Calculations on interstitial H in amorphous In-Nb oxide (In:Nb = 5:1) with DD-PBE0 (remark: a learned potential made the glass; not checked against measurements; in r2SCAN it would probably ionise first at some sites) yield a standard deviation over sites of the lowest single-hop barrier (charge -1, H moves among the metals) of 0.37 eV. Calculations on missing oxygen atom in amorphous In-Ga-Mg oxide with In, Ga and Mg in the atomic ratio 1:1:1 with HSE06 (remark: a learned potential made the glass; not checked against measurements) yield a standard deviation over sites of the lowest single-hop barrier (charge +2, the vacancy moves) of 0.32 eV.